First-principles data

a-InGaZnO (In:Ga:Zn = 3:2:1), In atom (bonded to 5 O; to 6 O without the defect; 2.74 Å from the defect) at an O vacancy (charge 0; the missing O was bonded to 2 In, 1 Ga and 1 Zn; nearest metals Zn at 1.5 Å, Ga at 1.7 Å, In at 2.2 Å, In at 2.7 Å and In at 3.2 Å) by r²SCAN (remark: not checked against measurements; a learned potential made the glass; with the core hole its sign may differ) → initial-state In 1s binding energy relative to the average for indium in the defect-free film 0.32 eV, In 1s BE shift (initial state only, same atom, defective minus pristine) 0.00 eV
amorphous InGaO_x (In/Ga = 2/1), In atom (neighbours O at 2.08, 2.10, 2.13, 2.19, 2.35 and 2.36 Å; nearest metal Ga at 3.16 Å), pristine structure from quench run 4 by r²SCAN (remark: not checked against measurements; a learned potential made the glass) → initial-state In 1s binding energy relative to the average for indium in the defect-free film -0.25 eV
amorphous InZnO_x (In/Zn = 1/2), In atom (bonded to 5 O; 3.16 Å from the defect) at interstitial H (charge +1; as a hydroxyl; nearest metals Zn at 2.4 Å, Zn at 2.5 Å, In at 2.7 Å, In at 2.7 Å and Zn at 3.0 Å) by r²SCAN (remark: not checked against measurements; a learned potential made the glass; without the cell's charged background, about 0.2 eV higher per unit of positive charge; with the core hole its sign may differ) → initial-state In 1s binding energy relative to the average for indium in the defect-free film 0.00 eV, In 1s BE shift (initial state only, same atom, defective minus pristine) -0.01 eV
a-InGaZnO (In:Ga:Zn = 1:1:4), In atom (bonded to 6 O; 3.84 Å from the defect) at an O vacancy with one H 3.0 Å away (charge -1; as H on metal; the missing O was bonded to 1 In and 2 Zn; the metals nearest to the vacant site are In at 1.5 Å, Zn at 1.7 Å, Zn at 2.6 Å, Ga at 3.1 Å and Zn at 3.1 Å) by r²SCAN (remark: not checked against measurements; a learned potential made the glass; metals trap two of the electrons, and in HSE06 such forms are almost never as stable as charge +1; without the cell's charged background, about 0.2 eV higher per unit of positive charge; with the core hole its sign may differ) → initial-state In 1s binding energy relative to the average for indium in the defect-free film -0.35 eV, In 1s BE shift (initial state only, same atom, defective minus pristine) -0.06 eV
amorphous In-Ga-Zn oxide (In:Ga:Zn = 5:1:6), In atom (bonded to 5 O; 3.73 Å from the defect) at an O vacancy holding two H (charge +2; as one H on metal and a hydroxyl; the missing O was bonded to 4 Zn; nearest metals Zn at 1.9 Å, Zn at 1.9 Å, Zn at 2.0 Å, Zn at 2.0 Å and Ga at 3.6 Å) by r²SCAN (remark: not checked against measurements; a learned potential made the glass; without the cell's charged background, about 0.2 eV higher per unit of positive charge; with the core hole its sign may differ) → initial-state In 1s binding energy relative to the average for indium in the defect-free film 0.12 eV, In 1s BE shift (initial state only, same atom, defective minus pristine) 0.02 eV
a-InGaZnO (In:Ga:Zn = 1:4:1), In atom (with a share of the trapped electrons; neighbours O at 2.15, 2.16, 2.19, 2.39 and 2.43 Å; nearest metal In at 2.84 Å; 3.07 Å from the defect) at interstitial H (charge -1; as a hydroxyl; nearest metals Zn at 2.7 Å, In at 2.7 Å, In at 3.1 Å, Zn at 3.2 Å and Ga at 3.3 Å) by r²SCAN (remark: not checked against measurements; a learned potential made the glass; metals trap two of the electrons, and in HSE06 such forms are almost never as stable as charge +1; without the cell's charged background, about 0.2 eV higher per unit of positive charge; with the core hole its sign may differ) → initial-state In 1s binding energy relative to the average for indium in the defect-free film 0.28 eV, In 1s BE shift (initial state only, same atom, defective minus pristine) 0.58 eV
amorphous InZnO_x (In/Zn = 1/3), In atom (bonded to 6 O; 3.00 Å from the defect) at interstitial H (charge +1; as a hydroxyl; nearest metals Zn at 2.3 Å, Zn at 2.5 Å, In at 2.8 Å, In at 2.8 Å and In at 3.0 Å) by r²SCAN (remark: not checked against measurements; a learned potential made the glass; includes a lasting rearrangement of the glass; without the cell's charged background, about 0.2 eV higher per unit of positive charge; with the core hole its sign may differ) → initial-state In 1s binding energy relative to the average for indium in the defect-free film 0.03 eV, In 1s BE shift (initial state only, same atom, defective minus pristine) 0.18 eV
amorphous In-Ga-Zn oxide (In:Ga:Zn = 3:1:2), In atom (bonded to 5 O; 3.95 Å from the defect) at interstitial H (charge -1; as a hydroxyl; nearest metals Ga at 2.4 Å, Ga at 2.5 Å, In at 2.6 Å, In at 2.7 Å and Zn at 3.2 Å) by r²SCAN (remark: not checked against measurements; a learned potential made the glass; it may ionize in a larger cell; metals trap two of the electrons, and in HSE06 such forms are almost never as stable as charge +1; without the cell's charged background, about 0.2 eV higher per unit of positive charge; with the core hole its sign may differ) → initial-state In 1s binding energy relative to the average for indium in the defect-free film 0.07 eV, In 1s BE shift (initial state only, same atom, defective minus pristine) 0.01 eV